First-principles data

Crystal  Space group  System  Functional  Remark  ΔE_f [eV]
hexagonal Pd5Al3  #193  neutral Xe_i, 32-atom cell, Al-rich growth conditions  vdW-DF3-opt1  doubtful: it includes the strain energy of another functional's geometry  6.34